Computed values

polar Pca2₁ phase of ZrO2 with 3.12 cat.% Ca and compensating vacancies on 1.56% of O sites, on a (111) polar-phase template at +2% epitaxial strain, in its own energetically favored orientation, one Zr31CaO63 quasirandom configuration | r²SCAN+rVV10 | average Bader charge per Ca atom: 1.58 e | average Bader charge per Zr atom: 2.69 e | average Bader charge per O atom: -1.35 e